Computed values

[HSE06 at r2SCAN's lattice] quartz (SiO2) [P3_221, No. 154], carbon on the silicon site neighboring the oxygen self-interstitial (C_Si–O_i), charge 0, C1 symmetry: mean distance from C to 4 O neighbours (for the defect's C) = 1.380 Å, bond length O-C (the 4th shortest at the defect) = 1.399 Å
[optB88-vdW//rev-vdW-DF2] the reaction EtCpH* → (EtCp)* + H* on Al/Ni-terminated NiAl(110), EtCpH: 1-ethylcyclopentadiene (remark: the same calculation in rev-vdW-DF2 missed its lab check): activation barrier from the adsorbed reactant = 0.51 eV, energy of the transition state relative to the gas-phase reactant = -0.27 eV